Relaxed structures from a DFT study of interstitial Ge at the 30° Shockley partial in Si (Fd-3m)

They can include metastable forms and reference structures, such as a clean host or a free molecule. Learned potentials proposed many of the starting structures, and made any amorphous part.

The defect in the dipole's cell (GeSi576, charge +2), relaxed in r2SCAN:
577
Lattice="20.5541 -18.8822 0.9265 19.5229 18.8822 -0.7957 0 0 15.3992" pbc="T T T"
Si 11.986 6.642 -0.264
Si 12 9.018 -0.301
Si 27.565 9.829 -0.275
Si 25.376 6.681 -0.194
Si 25.358 9.029 -0.194
Si 14.24 9.796 -0.182
Si 16.546 3.528 -0.09
Si 16.497 5.885 -0.149
Si 23.167 5.888 -0.139
Si 18.722 6.665 -0.127
Si 18.706 9.023 -0.133
Si 20.928 9.807 -0.137
Si 14.277 12.161 -0.145
Si 20.941 12.165 -0.099
Si 16.514 12.946 -0.093
Si 23.158 12.954 -0.135
Si 23.198 15.311 -0.06
Si 16.6 15.305 0.008
Si 18.828 16.106 0.005
Si 12.373 -0.41 0.137
Si 14.546 0.388 0.063
Si 25.726 -2.737 0.247
Si 12.418 -2.776 0.262
Si 28.094 -6.672 0.417
Si 10.286 -6.032 0.431
Si 10.28 -3.724 0.433
Si 8.046 -6.722 0.55
Si 30.379 -6.014 0.597
Si 5.879 -2.767 0.668
Si 30.67 -3.724 0.814
Si 5.953 -0.387 0.845
Si 3.787 0.415 0.944
Si 32.823 -2.817 1.073
Si 39.553 -0.406 1.078
Si 37.357 0.394 1.137
Si 4.064 2.768 1.168
Si 6.331 3.532 1.244
Si 32.851 -0.428 1.324
Si 6.377 5.896 1.323
Si 33.117 3.602 1.434
Si 33.132 5.942 1.477
Si 8.627 6.642 1.525
Si 30.912 2.852 1.623
Si 28.7 6.715 1.59
Si 28.686 9.055 1.62
Si 10.903 9.773 1.632
Si 9.182 -0.621 1.712
Si 10.945 2.696 1.68
Si 26.546 3.542 1.745
Si 13.135 5.875 1.688
Si 26.502 5.897 1.712
Si 24.249 9.807 1.74
Si 28.867 -0.407 1.84
Si 24.345 2.747 1.825
Si 13.17 3.513 1.761
Si 19.837 5.883 1.805
Si 15.366 6.66 1.764
Si 22.054 6.666 1.788
Si 15.361 9.02 1.755
Si 22.034 9.021 1.784
Si 17.591 9.804 1.793
Si 17.616 12.164 1.835
Si 24.252 12.156 1.773
Si 19.841 12.953 1.837
Si 24.473 0.391 1.904
Si 17.673 2.744 1.856
Si 19.89 3.526 1.854
Si 19.907 15.311 1.928
Si 22.123 16.113 1.89
Si 15.588 -0.4 2.036
Si 22.266 -0.399 1.953
Si 11.241 0.371 2.035
Si 17.794 0.39 1.993
Si 17.962 -16.118 2.104
Si 20.186 -15.32 2.083
Si 20.165 -3.536 2.105
Si 15.719 -2.755 2.122
Si 22.38 -2.753 2.106
Si 20.24 -12.961 2.157
Si 15.82 -12.162 2.207
Si 22.47 -12.178 2.171
Si 15.821 -9.811 2.23
Si 22.489 -9.817 2.198
Si 18.036 -9.029 2.194
Si 24.722 -9.039 2.245
Si 18.013 -6.674 2.177
Si 24.711 -6.676 2.217
Si 13.568 -5.906 2.24
Si 20.23 -5.892 2.166
Si 13.52 -3.552 2.188
Si 26.935 -3.534 2.178
Si 30.912 0.59 2.244
Si 11.386 -9.066 2.343
Si 26.946 -5.894 2.304
Si 9.167 -2.879 2.324
Si 29.177 -2.727 2.294
Si 29.208 -9.86 2.414
Si 11.372 -6.727 2.367
Si 31.501 -6.754 2.548
Si 6.94 -5.95 2.493
Si 6.959 -3.612 2.545
Si 33.743 -5.949 2.722
Si 7.255 0.371 2.696
Si 33.935 -3.599 2.932
Si 36.136 -2.784 2.91
Si 2.719 -0.401 2.862
Si 0.526 0.402 2.923
Si 36.309 -0.418 3.071
Si 34.14 0.381 3.156
Si 7.475 2.709 3.153
Si 34.204 2.761 3.314
Si 32.026 6.713 3.419
Si 9.745 3.432 3.539
Si 29.795 3.704 3.51
Si 9.752 5.82 3.485
Si 29.787 6.016 3.524
Si 11.995 6.62 3.602
Si 25.389 6.678 3.644
Si 12.011 8.988 3.577
Si 25.365 9.029 3.65
Si 27.579 9.814 3.57
Si 27.711 0.376 3.748
Si 14.31 2.735 3.727
Si 27.656 2.753 3.662
Si 23.229 3.529 3.749
Si 16.49 5.881 3.704
Si 23.178 5.885 3.706
Si 18.715 6.664 3.724
Si 18.705 9.023 3.719
Si 14.245 9.785 3.683
Si 20.927 9.809 3.713
Si 14.278 12.149 3.729
Si 23.165 12.961 3.713
Si 21.02 2.744 3.784
Si 16.536 3.523 3.762
Si 20.946 12.168 3.752
Si 16.514 12.941 3.772
Si 23.22 15.317 3.791
Si 18.948 -0.396 3.906
Si 25.53 -0.403 3.867
Si 14.43 0.385 3.943
Si 21.154 0.389 3.876
Si 16.624 15.298 3.903
Si 18.838 16.105 3.883
Si 21.276 -16.112 4.005
Si 23.517 -15.318 4.024
Si 16.839 -3.541 4.046
Si 23.534 -3.54 4.04
Si 19.047 -2.751 4.017
Si 12.218 -0.428 4.043
Si 16.885 -15.315 4.051
Si 16.919 -12.958 4.116
Si 23.578 -12.958 4.1
Si 19.138 -12.172 4.089
Si 19.147 -9.814 4.116
Si 21.371 -9.033 4.119
Si 21.351 -6.675 4.099
Si 16.9 -5.894 4.102
Si 23.578 -5.897 4.125
Si 12.408 -2.773 4.117
Si 25.763 -2.75 4.066
Si 25.82 -12.184 4.164
Si 12.506 -9.837 4.24
Si 25.847 -9.816 4.184
Si 14.711 -9.032 4.163
Si 14.689 -6.681 4.153
Si 28.089 -9.041 4.306
Si 28.103 -6.661 4.256
Si 10.242 -5.912 4.286
Si 10.219 -3.552 4.295
Si 30.373 -3.456 4.297
Si 8.043 -6.722 4.399
Si 30.345 -5.849 4.373
Si 5.921 -2.785 4.513
Si 6.133 -0.424 4.634
Si 32.664 -2.747 4.727
Si 3.924 0.397 4.749
Si 30.941 0.601 4.698
Si 32.995 -0.408 5.045
Si 39.506 -0.406 4.975
Si 37.313 0.4 5.048
Si 4.084 2.761 5.008
Si 6.345 3.524 5.078
Si 6.386 5.893 5.164
Si 30.93 2.858 5.347
Si 33.132 3.61 5.252
Si 33.138 5.948 5.322
Si 8.632 6.647 5.37
Si 10.918 2.68 5.547
Si 28.694 6.725 5.481
Si 28.684 9.062 5.489
Si 10.878 9.838 5.451
Si 28.977 -0.364 5.629
Si 13.157 3.491 5.623
Si 26.54 3.545 5.585
Si 13.129 5.854 5.553
Si 19.838 5.884 5.649
Si 26.496 5.901 5.561
Si 15.362 6.647 5.622
Si 22.054 6.667 5.629
Si 15.363 9.009 5.614
Si 22.035 9.021 5.63
Si 17.593 9.797 5.648
Si 24.246 9.811 5.58
Si 24.248 12.157 5.623
Si 17.675 2.745 5.7
Si 24.341 2.747 5.679
Si 19.89 3.529 5.696
Si 17.619 12.157 5.691
Si 19.846 12.95 5.69
Si 22.139 16.113 5.742
Si 15.621 -0.402 5.838
Si 22.243 -0.4 5.826
Si 17.816 0.391 5.808
Si 24.443 0.391 5.789
Si 19.921 15.308 5.789
Si 20.184 -15.316 5.942
Si 20.173 -3.536 5.949
Si 22.392 -2.754 5.944
Si 17.959 -16.113 5.968
Si 20.239 -12.957 6.011
Si 22.468 -12.171 6.024
Si 22.49 -9.81 6.049
Si 18.039 -9.027 6.044
Si 18.012 -6.673 6.03
Si 20.23 -5.892 6.016
Si 13.523 -3.556 6.034
Si 26.924 -3.509 6.038
Si 15.718 -2.756 5.959
Si 11.085 0.35 5.985
Si 15.826 -12.157 6.052
Si 15.822 -9.807 6.08
Si 24.724 -9.031 6.096
Si 24.718 -6.666 6.066
Si 13.572 -5.909 6.081
Si 26.953 -5.877 6.144
Si 29.162 -2.688 6.119
Si 11.386 -9.066 6.167
Si 11.375 -6.73 6.166
Si 29.204 -9.852 6.259
Si 31.45 -6.659 6.348
Si 6.935 -5.953 6.346
Si 9.144 -2.869 6.302
Si 6.945 -3.616 6.425
Si 33.697 -5.906 6.555
Si 7.089 0.402 6.649
Si 33.742 -3.538 6.682
Si 36.005 -2.769 6.719
Si 2.785 -0.4 6.665
Si 0.59 0.403 6.74
Si 9.139 -0.618 6.958
Si 36.159 -0.402 6.952
Si 7.447 2.729 7.023
Si 33.949 0.419 7.053
Si 34.157 2.782 7.169
Si 29.844 3.56 7.34
Si 9.744 5.831 7.337
Si 32.028 6.721 7.264
Si 9.731 3.444 7.395
Si 29.825 5.917 7.363
Si 11.982 6.649 7.441
Si 11.99 9.031 7.404
Si 27.565 9.831 7.419
Si 27.65 2.783 7.506
Si 25.367 6.699 7.477
Si 25.354 9.042 7.491
Si 14.231 9.805 7.52
Si 27.835 0.436 7.555
Si 14.328 2.729 7.576
Si 21.005 2.746 7.629
Si 16.547 3.525 7.612
Si 23.213 3.536 7.592
Si 16.5 5.88 7.555
Si 23.165 5.89 7.553
Si 18.724 6.662 7.574
Si 18.71 9.02 7.572
Si 20.931 9.805 7.564
Si 14.254 12.174 7.557
Si 20.945 12.163 7.605
Si 16.496 12.952 7.61
Si 23.161 12.953 7.566
Si 23.209 15.309 7.649
Si 25.625 -0.388 7.692
Si 21.1 0.39 7.724
Si 16.546 15.312 7.713
Si 18.794 16.107 7.711
Si 12.373 -0.411 7.837
Si 18.898 -0.397 7.761
Si 14.547 0.384 7.763
Si 21.292 -16.111 7.851
Si 16.86 -15.318 7.906
Si 23.53 -15.319 7.866
Si 23.584 -12.959 7.945
Si 19.131 -12.174 7.941
Si 21.354 -6.672 7.947
Si 16.826 -3.538 7.891
Si 23.523 -3.531 7.889
Si 19.03 -2.752 7.854
Si 25.751 -2.738 7.918
Si 16.909 -12.959 7.968
Si 25.825 -12.189 8.009
Si 19.147 -9.815 7.966
Si 25.847 -9.818 8.032
Si 14.706 -9.033 8.013
Si 21.371 -9.032 7.969
Si 14.679 -6.683 8.005
Si 16.89 -5.893 7.952
Si 23.581 -5.89 7.972
Si 12.419 -2.777 7.961
Si 12.491 -9.816 8.089
Si 28.09 -6.654 8.104
Si 10.288 -6.032 8.13
Si 10.281 -3.724 8.132
Si 30.327 -3.43 8.127
Si 28.085 -9.036 8.154
Si 8.047 -6.721 8.247
Si 30.322 -5.825 8.227
Si 5.887 -2.767 8.373
Si 5.956 -0.387 8.548
Si 32.593 -2.717 8.599
Si 3.791 0.417 8.648
Si 39.551 -0.407 8.781
Si 37.356 0.393 8.843
Si 4.066 2.77 8.869
Si 6.332 3.536 8.944
Si 32.826 -0.37 8.988
Si 6.377 5.9 9.022
Si 33.114 3.619 9.127
Si 33.133 5.955 9.174
Si 8.626 6.65 9.223
Si 30.899 2.903 9.311
Si 28.695 6.731 9.284
Si 28.686 9.066 9.317
Si 10.87 9.847 9.301
Si 9.184 -0.622 9.413
Si 10.947 2.695 9.38
Si 26.506 3.617 9.397
Si 13.136 5.875 9.385
Si 26.482 5.951 9.387
Si 24.252 9.804 9.437
Si 24.33 2.76 9.514
Si 13.171 3.513 9.461
Si 19.84 5.88 9.505
Si 15.366 6.662 9.463
Si 22.056 6.665 9.485
Si 15.359 9.025 9.452
Si 22.038 9.019 9.483
Si 17.589 9.806 9.491
Si 17.609 12.167 9.531
Si 24.256 12.153 9.472
Si 19.837 12.953 9.535
Si 22.239 -0.393 9.638
Si 28.811 -0.319 9.568
Si 24.438 0.401 9.583
Si 17.675 2.741 9.556
Si 19.892 3.525 9.552
Si 19.895 15.312 9.621
Si 22.117 16.112 9.588
Si 15.59 -0.403 9.736
Si 11.243 0.37 9.735
Si 17.796 0.388 9.691
Si 17.961 -16.118 9.807
Si 20.186 -15.319 9.785
Si 20.146 -3.536 9.786
Si 15.722 -2.756 9.82
Si 22.349 -2.748 9.769
Si 20.24 -12.96 9.857
Si 15.822 -12.155 9.905
Si 22.47 -12.177 9.871
Si 15.821 -9.806 9.929
Si 22.487 -9.815 9.898
Si 18.037 -9.027 9.892
Si 24.72 -9.035 9.944
Si 18.012 -6.673 9.875
Si 24.707 -6.671 9.917
Si 13.569 -5.904 9.939
Si 20.228 -5.892 9.862
Si 13.523 -3.551 9.888
Si 26.883 -3.514 9.894
Si 29.099 -2.652 9.937
Si 30.887 0.649 9.904
Si 11.388 -9.061 10.042
Si 26.937 -5.879 9.996
Si 9.173 -2.88 10.026
Si 29.199 -9.85 10.108
Si 11.374 -6.724 10.066
Si 31.436 -6.646 10.201
Si 6.944 -5.953 10.193
Si 6.967 -3.615 10.247
Si 33.689 -5.909 10.402
Si 7.258 0.372 10.397
Si 33.695 -3.549 10.542
Si 35.981 -2.776 10.574
Si 2.718 -0.402 10.563
Si 0.525 0.401 10.623
Si 36.276 -0.421 10.761
Si 34.113 0.392 10.845
Si 7.477 2.711 10.852
Si 34.192 2.77 11.006
Si 32.028 6.721 11.119
Si 9.747 3.436 11.237
Si 29.782 3.741 11.202
Si 9.752 5.825 11.18
Si 29.784 6.044 11.222
Si 11.997 9.02 11.242
Si 27.574 0.579 11.345
Si 27.597 2.899 11.315
Si 11.989 6.642 11.283
Si 25.386 6.687 11.346
Si 27.581 9.814 11.274
Si 14.313 2.734 11.426
Si 23.226 3.535 11.448
Si 16.492 5.881 11.402
Si 23.177 5.889 11.407
Si 18.718 6.663 11.423
Si 18.706 9.022 11.415
Si 25.365 9.035 11.353
Si 14.234 9.806 11.366
Si 20.929 9.807 11.411
Si 14.257 12.174 11.403
Si 20.947 12.167 11.448
Si 23.167 12.955 11.412
Si 25.473 -0.376 11.55
Si 21.019 2.745 11.484
Si 16.54 3.522 11.462
Si 16.498 12.951 11.459
Si 23.221 15.314 11.485
Si 18.946 -0.395 11.606
Si 14.435 0.384 11.644
Si 21.148 0.391 11.575
Si 16.558 15.311 11.553
Si 18.794 16.107 11.555
Si 21.275 -16.113 11.706
Si 16.876 -15.314 11.749
Si 23.515 -15.319 11.725
Si 16.841 -3.54 11.746
Si 23.45 -3.538 11.711
Si 19.048 -2.751 11.714
Si 25.643 -2.737 11.731
Si 12.222 -0.428 11.744
Si 16.916 -12.957 11.815
Si 23.576 -12.959 11.8
Si 19.135 -12.173 11.789
Si 19.143 -9.815 11.816
Si 21.367 -9.035 11.818
Si 21.345 -6.677 11.798
Si 16.902 -5.893 11.802
Si 23.568 -5.895 11.822
Si 12.414 -2.773 11.819
Si 25.817 -12.184 11.864
Si 12.508 -9.83 11.941
Si 25.841 -9.817 11.884
Si 14.713 -9.028 11.863
Si 14.691 -6.678 11.853
Si 30.276 -3.439 11.908
Si 28.083 -9.041 12.006
Si 28.082 -6.661 11.95
Si 10.245 -5.912 11.988
Si 10.224 -3.552 11.997
Si 8.045 -6.722 12.102
Si 30.308 -5.828 12.096
Si 5.922 -2.786 12.21
Si 6.133 -0.425 12.333
Si 30.901 0.624 12.331
Si 3.924 0.397 12.447
Si 32.597 -2.698 12.529
Si 32.949 -0.375 12.741
Si 39.491 -0.406 12.667
Si 37.294 0.394 12.739
Si 4.084 2.76 12.707
Si 6.346 3.524 12.776
Si 6.386 5.892 12.862
Si 30.91 2.863 13.033
Si 33.12 3.602 12.952
Si 33.135 5.942 13.023
Si 28.807 -0.182 13.136
Si 8.633 6.647 13.067
Si 10.885 9.829 13.139
Si 10.919 2.682 13.245
Si 13.126 5.864 13.238
Si 28.695 6.725 13.192
Si 28.686 9.061 13.196
Si 28.692 -2.471 13.328
Si 13.156 3.498 13.315
Si 26.528 3.571 13.3
Si 26.49 5.919 13.274
Si 15.36 6.654 13.313
Si 22.057 6.666 13.333
Si 15.358 9.017 13.298
Si 22.035 9.02 13.332
Si 17.589 9.801 13.339
Si 24.249 9.803 13.289
Si 24.249 12.152 13.326
Si 17.678 2.745 13.402
Si 24.335 2.757 13.382
Si 19.894 3.527 13.401
Si 19.84 5.883 13.351
Si 17.616 12.162 13.376
Si 19.843 12.952 13.38
Si 22.129 16.112 13.425
Si 15.625 -0.401 13.541
Si 22.234 -0.397 13.531
Si 17.821 0.391 13.514
Si 24.428 0.402 13.495
Si 19.906 15.311 13.459
Si 20.175 -15.32 13.64
Si 17.948 -16.118 13.664
Si 20.234 -12.961 13.71
Si 22.463 -12.176 13.724
Si 22.482 -9.816 13.749
Si 18.036 -9.029 13.745
Si 18.011 -6.674 13.731
Si 20.228 -5.892 13.718
Si 13.529 -3.555 13.737
Si 26.705 -3.557 13.698
Si 20.163 -3.535 13.655
Si 15.726 -2.755 13.664
Si 22.375 -2.751 13.651
Si 11.086 0.351 13.683
Si 15.821 -12.159 13.752
Si 15.82 -9.809 13.78
Si 24.715 -9.039 13.797
Si 24.703 -6.677 13.768
Si 13.574 -5.908 13.782
Si 26.942 -5.904 13.848
Si 11.387 -9.066 13.87
Si 11.377 -6.729 13.869
Si 29.207 -9.853 13.955
Si 31.466 -6.673 14.04
Si 6.935 -5.955 14.047
Si 9.143 -2.869 14.001
Si 6.944 -3.618 14.124
Si 33.713 -5.91 14.258
Si 7.089 0.401 14.347
Si 33.793 -3.551 14.419
Si 36.036 -2.771 14.426
Ge 30.712 -2.182 14.44
Si 2.78 -0.401 14.358
Si 0.584 0.401 14.432
Si 36.147 -0.403 14.649
Si 9.139 -0.618 14.655
Si 7.447 2.728 14.722
Si 33.926 0.398 14.767
Si 34.145 2.765 14.872
Si 9.745 5.83 15.035
Si 32.028 6.712 14.967
Si 9.73 3.443 15.093
Si 29.849 3.534 15.052
Si 29.828 5.898 15.069
Si 27.839 0.415 15.238
Si 27.652 2.764 15.209
Si 14.326 2.735 15.272
Si 21.011 2.744 15.337
Si 23.22 3.534 15.305
Si 25.625 -0.387 15.388
Si 21.111 0.388 15.44
Si 21.288 -16.113 15.547
Si 18.906 -0.397 15.469
Si 16.849 -15.327 15.604
Si 23.527 -15.322 15.563
Si 23.582 -12.962 15.644
Si 19.127 -12.179 15.641
Si 21.352 -6.675 15.649
Si 16.833 -3.538 15.598
Si 23.507 -3.533 15.603
Si 19.04 -2.752 15.569
Si 16.904 -12.966 15.667
Si 25.824 -12.194 15.708
Si 19.144 -9.819 15.667
Si 25.846 -9.826 15.732
Si 14.705 -9.036 15.714
Si 21.368 -9.035 15.67
Si 14.679 -6.684 15.706
Si 16.89 -5.893 15.654
Si 23.577 -5.892 15.677
Si 12.491 -9.823 15.791
Si 28.087 -9.051 15.855
